Simulation summary

We ran RPBE on interstitial F next to a vacancy of Zr in Al3Zr (I4/mmm) (D023 structure) (remark: not checked against measurements) and found that its formation energy relative to the most stable F site in the extreme Al-rich limit, where a native defect has zero formation energy is 0.00 eV, its formation energy relative to the most stable F site in the extreme Zr-rich limit, where a native defect has zero formation energy is 1.14 eV and its E_f − E_f,min for F sites at mid-range chemical potentials is 0.00 eV. We ran ωB97M-V//ωB97X-D3(BJ) on the reaction of SiBr4 with Si2Cl6 to form SiBr3SiCl3 and SiBrCl3 in the gas phase (remark: not checked against measurements) and found that its ΔH‡ (298 K, singlet path, vs. separated reactants) is 314.8 kJ mol⁻¹. We ran harmonic transition-state theory on rev-vdW-DF2 on the SiH2Cl2* → SiH2Cl* + Cl* step on a NiSi(111) slab with Ni/Si termination and 1.9 Me-amd per nm² already adsorbed (1.54 nm² cell, Me-amd: N,N'-dimethylacetamidinate) (remark: this method missed its lab check on clean surfaces' barriers; the search may have missed a lower arrangement of the layer; getting through the layer probably has a higher barrier; an earlier saddle may be higher) and found that its log₁₀ of the reaction probability per gas-surface collision at 300 °C, without blocking by the layer is -0.1. When an O atom (in C3H6O; bonded to C, and to Si of the surface) of reacted acetone (turned into C4H9O (with CH3 from the slab, on Si)) on amorphous SiO2 with 2.1 OSiMe3 and 2.1 OH per nm² (coverage 0.69 per nm²) is calculated with HSE06 ΔSCF on r²SCAN+rVV10 geometries (remark: its lab check passed, but had no case like this; one small patch, and a learned potential made the glass; the surface is metastable, as it has a lower form; other products may be lower), the binding energy Eb of the oxygen 1s level with respect to the vacuum level of the surface without adsorbates (calibrated to one measured line) is 536.42 eV and the ΔEB(O 1s) relative to the substrate line is -1.12 eV. When a F atom occupying an O lattice site neighboring a Zr atom occupying an Y lattice site in cubic O3Y2 (charge -1, spin 1/2, on the Y site with 6 O at a mean 2.28 Å, about C1 symmetry) is calculated with r²SCAN on HSE06 geometries, the total net spin on fluorine atoms is 0.00 electrons, the total net spin on oxygen atoms is 0.37 electrons, the total net spin on yttrium atoms is 0.62 electrons and the total net spin on zirconium atoms is 0.01 electrons. When Mn diffusion by exchange with a vacancy in IrSi (Pnma, #62) (on Ir's site, paired with a vacancy of Ir, axes b < a < c, rich limits set by the pure elements or spontaneous vacancies, ignoring other compounds) is calculated with RPBE on r²SCAN geometries (remark: the same calculation in r2SCAN missed its lab check; diffusion in real samples may be far faster), the Q with thermal equilibrium vacancies (Ir-rich limit) is 4.06 eV and the Q with thermal equilibrium vacancies (Si-rich limit) is 2.74 eV. We ran r²SCAN+rVV10 on the reaction Si2H6(g) → SiH3* + SiH3* (dissociative adsorption; SiH3 goes to the Si atom and SiH3 to the C atom) at two bonded surface atoms (bare Si and bare C) on otherwise H-covered 4H-SiC(11-20) (1.07 nm² cell) (remark: its k-points omit Γ, so the gap may be too wide) and found that its slab HOMO energy vs. vacuum before reaction is -5.05 eV, its slab LUMO energy relative to vacuum before the reaction step is -3.04 eV, its highest occupied level of the slab relative to the vacuum level after the reaction and removal of any gaseous product is -5.85 eV and its vacuum-aligned lowest empty level of the slab after reaction and purge of any gaseous product is -1.95 eV. When Br2* → 2 Br* on Si-terminated tetragonal WSi2(112) is calculated with harmonic transition-state theory on r²SCAN+rVV10//rev-vdW-DF2 (remark: the same calculation in rev-vdW-DF2 missed its lab check on barriers; no saddle, as the path falls straight to the products; a reactant or product has no intact minimum), the log10 of the reverse rate constant in s⁻¹ at 300 °C, per site at unit coverages is -14.5. When a surface Zr atom (bonded to 5 O, and to O of the adsorbate; 0.9 Å below the adsorbate-free surface's top heavy atom) beside reacted MeOH (split into CH3O (on Zr) and H (on O)) on bare monoclinic ZrO2(001) (coverage 0.93 per nm²) is calculated with r²SCAN ΔSCF on r²SCAN+rVV10 geometries (remark: its lab check passed, but had no case like this; the surface is metastable, as it has a lower form; its calibration, in a metal, may not carry over; other products may be lower; less sure for a transition metal in a compound), the binding energy Eb of the zirconium 3d5/2 level with respect to the vacuum level of the surface without adsorbates (calibrated to one measured line) is 187.23 eV. When a Sc atom occupying an Al lattice site neighboring a Si atom occupying an Al lattice site in AlN (charge -1) is calculated with DFT (r2SCAN) (remark: such values missed their lab check, which had only other elements), the defect-induced change in the 2p binding energy of one aluminum atom 2.4 Å from the center of the defect (initial-state model, relative to the perfect crystal) is -0.64 eV, the defect-induced change in the 2p binding energy of one aluminum atom 2.7 Å from the center of the defect (initial-state model, relative to the perfect crystal) is -0.29 eV, the defect-induced change in the 2p binding energy of one aluminum atom 2.8 Å from the center of the defect (initial-state model, relative to the perfect crystal) is -0.46 eV, the defect-induced change in the 2p binding energy of one aluminum atom 3.3 Å from the center of the defect (initial-state model, relative to the perfect crystal) is -0.45 eV, the initial-state Al 2p BE shift vs. pristine bulk (one atom at 3.4 Å from the defect center, lower-valued of 2 distinct environments there) is -0.52 eV and the Al 2p BE(defective) − BE(pristine), initial state only, single atom, higher-valued of 2 kinds of site at 3.4 Å from the defect centre is -0.26 eV. We ran DD-PBE0 on HSE06 geometries on a P atom occupying a Ge lattice site neighboring a P atom occupying a Si lattice site in zinc-blende Si0.5Ge0.5 (an ordered alloy, charge +1, spin 1/2, about C3v symmetry, nucleus: Ge with 4 Si at 2.40 Å, 5.98 Å from the atom with the most spin, mean of 3 alike) (remark: the isotropic part lacks core polarization) and found that its ⁷³Ge Fermi contact hyperfine interaction is -9.07 MHz and its b(⁷³Ge) (hyperfine tensor with A∥ = a + 2b) is -0.51 MHz. We ran r²SCAN+rVV10 on an O atom occupying an As lattice site in ordered AlSb0.75As0.25 (P-43m, #215) (an ordered alloy) and found that its QTAIM charge of the O atom with the defect in the +1 charge state is -1.79 e and its QTAIM charge of the O atom with the defect in the -1 charge state is -1.83 e. We ran DFT (r2SCAN) on Ta diffusion by exchange with a vacancy in AlIr (Pm-3m, #221) (on Ir's site, paired with a vacancy of Ir) and found that its net Bader charge of the Ta atom in the transition state is -0.29 e, its Ta magnetic moment at the saddle point is 1.11 Bohr magnetons, its saddle-point relaxation volume is 9.4 Å^3, its minimum Ta-Al distance at the transition state is 2.63 angstrom and its minimum Ta-Ir distance at the transition state is 2.78 angstrom. When gaseous Co(MeCp)(chd) (name: (1,3-cyclohexadiene)(methylcyclopentadienyl)cobalt) is calculated with ωB97M-V without VV10//ωB97X-D3(BJ), the permanent dipole moment is 0.59 D. When the reaction O-SiH(NMe2)2* + H2O → O-SiH(NMe2)(OH)* + HNMe2 (co-reactant's ligand exchange; following O-H* + SiH(NMe2)3 → O-SiH(NMe2)2* + HNMe2; the grafted Si is bonded to one O of the surface) on monoclinic HfO2(-111) hydroxylated to 2.3 terminal OH/nm² and 2.3 bridging OH/nm² (1.31 nm² cell) is calculated with HSE06-D3(BJ)//r²SCAN+rVV10, the vacuum-aligned lowest empty level of the slab after reaction and purge of any gaseous product is -1.54 eV. We ran PBEsol ΔSCF on r²SCAN+rVV10 geometries on a surface N atom (bonded to 2 Si, and to Si of the adsorbate; 0.1 Å below the adsorbate-free surface's top heavy atom; one of 2 alike) beside intact adsorbed Si2Cl6 on clean β-Si3N4(0001) surface (coverage 0.67 per nm²) (remark: its lab check passed, but had no case like this; the surface is metastable, as it has a lower form; partly dissociated, with a bond stretched by over 18%; at best metastable, as a reacted form is lower) and found that its binding energy Eb of the nitrogen 1s level with respect to the vacuum level of the surface without adsorbates (calibrated to one measured line) is 402.96 eV and its ΔEB(N 1s) relative to the substrate line is 0.15 eV. When a Ge atom (bonded to 3 Si at 2.39 to 2.59 Å and 1 Ge at 2.51 Å; 2.1 Å from the defect's centre; 2.1 Å into the Si0.5Ge0.5 from the interface) at a Ge vacancy (charge -2; 0.7 Å into the Si0.5Ge0.5 from the interface) in a stack of pseudomorphic Si0.5Ge0.5/Si(001) is calculated with r²SCAN ΔSCF on HSE06 geometries (remark: atoms' shifts narrowly missed their lab check; one small model of the interface), the ΔEB(Ge 2p) relative to the same atom in the defect-free system is -0.78 eV. We ran r²SCAN+rVV10 on rescaled rev-vdW-DF2 geometries on interstitial fluorine just below the Al/Co-terminated (110) surface of CoAl (the most weakly bound atom of an adsorbed layer of 4.4 F atoms/nm² (3 per cell), with the others left on the surface, most stable site up to 2.15 Å deep) (remark: the same calculation in rev-vdW-DF2 missed its lab check on pure metals; the slab may have a lower magnetic state) and found that its energy difference ΔE with respect to F at the surface adsorption site is 4.79 eV. When an excess hydrogen atom in a-Ti47N33O20 (mean over cells, no tunneling) is calculated with PBEsol + harmonic transition-state theory on rescaled r²SCAN geometries and vibrations (remark: not checked against measurements; for H in metallic glasses such barriers are mostly above the measured ones; a learned potential made the glass; may be off by several orders of magnitude), the log₁₀(D/m² s⁻¹) at 25 °C is -33.2, the log₁₀(D/m² s⁻¹) at 100 °C is -27.8 and the log₁₀(D/m² s⁻¹) at 400 °C is -18.1. We ran PBE0-D3(BJ) on r²SCAN+rVV10 geometries on the reaction Na-O + NH3 → Na-NH2 + H-O of one molecule with one Na-O bond in Na2Si2O5 glass (at one 2.28 Å bond picked as typical, with the attacked Na bonded to 5 O, and the leaving O to 1 Si and 3 Na at angles of 86°, 99° and 134° to the bond) (remark: barely checked against measurements; a learned potential made the glass; other bonds change too; probably about 0.2 eV too low, to judge by coupled cluster on molecules; the search is unsure in glasses with a metal; includes the molecule's move from another atom, where it may react more easily) and found that its barrier height from the molecule's lowest-energy configuration adjacent to the bond is 1.60 eV. When Co migration by the vacancy mechanism in ScAl (Pm-3m) (on Sc's site, paired with a vacancy of Sc) is calculated with RPBE on r²SCAN geometries (remark: not checked against measurements; the whole cell distorts, so it may depend on the cell's size; may not be converged with the cell's size), the impurity–vacancy binding energy (positive if attractive) is 0.12 eV. When the ligand transfer F* + Sn(CH3)4 → CH3* + SnF(CH3)3, which hands CH3 to a top Zn atom (originally bonded to 4 F and 1 O) on fluorinated (10-10)-oriented wurtzite ZnO, fluorine areal density 11.9×10¹⁴ cm⁻² (1.34 nm² cell) is calculated with transition-state theory on r²SCAN+rVV10 (remark: this method missed its lab check on barriers; the products lie above the transition state; the surface is metastable, as it has a lower form), the lg(k/s⁻¹) at 150 °C, reactant already adsorbed is 4.1, the lg(k/s⁻¹) at 250 °C, reactant already adsorbed is 5.7 and the lg(k/s⁻¹) at 350 °C, reactant already adsorbed is 6.8. We ran r²SCAN ΔSCF on r²SCAN+rVV10 geometries on a C atom (bonded to 2 C and 2 Co) of intact adsorbed dicobalt hexacarbonyl tert-butylacetylene on bare α-Al2O3 (0001) substrate (coverage 0.73 per nm²) (remark: its lab check passed, but had no case like this; a bond of the surface opens) and found that its binding energy Eb of the carbon 1s level with respect to the vacuum level of the surface without adsorbates (calibrated to one measured line) is 290.15 eV. When the metathesis reaction HfH2F2 + AlH3 → HfH3F + AlH2F in the gas phase is calculated with collision-limit rate theory on PW6B95-D3(BJ)//ωB97X-D3(BJ) (remark: not checked against measurements; no saddle was found, and the real rate may be far lower; the pair may be trapped as a complex), the log10 k∞ at 100 °C (upper limit, k∞ in cm³ molecule⁻¹ s⁻¹) is -16.8, the log10 k∞ at 200 °C (upper limit, k∞ in cm³ molecule⁻¹ s⁻¹) is -15.1, the log10 k∞ at 300 °C (upper limit, k∞ in cm³ molecule⁻¹ s⁻¹) is -14.0 and the log10 k∞ at 400 °C (upper limit, k∞ in cm³ molecule⁻¹ s⁻¹) is -13.2.